DFT results

Experimentally, unstrained ZnTe (F-43m) has a band gap of 2.26 eV (298 K). According to DFT-PBE, ZnTe (space group F4̄3m, No. 216) (+1.6% strain along [001], no Poisson relaxation) has a computed min. direct gap of 0.979 eV. According to PBE0@PBE, BaCaHfZrO₆ (space group I4̄, No. 82) (+1% equibiaxial strain in (100), other strain components zero) has a computed min. direct gap of 6.330 eV. At the DFT-r2SCAN level, orthorhombic KCNS shows a computed min. direct gap of 4.533 eV. At the GW (G0W0 from PBE) level, Ge₂Ga₂O₅ (space group P3̄m1, No. 164) (under 0.5 GPa) shows a computed min. direct gap of 1.413 eV.